DFT results

Task: estimate the DFT-HSE06 result for Zn-site Nb in cubic Zn3MgSe4 in P-43m (ordered phase of the alloy).
Answer: lowest stable charge state 0.00 e